First-principles data

We ran ωB97X-D3(BJ) on the activated complex in the gas-phase protolytic reaction between TiI4 and CH3CH2OH that yields Ti(CH3CH2O)I3 and HI (reaction path with 2S+1 = 1) and found that its d(H–I) of the forming bond is 1.77 Å and its forming-bond H-I Mayer BO is 0.67. When the activated complex in the gas-phase protolytic reaction between Ti(CH3O)2I2 and CH3OH that yields Ti(CH3O)3I and HI (reaction path with 2S+1 = 1) is calculated with ωB97X-D3(BJ), the d(H–I) of the forming bond is 1.80 Å and the forming-bond H-I Mayer BO is 0.69.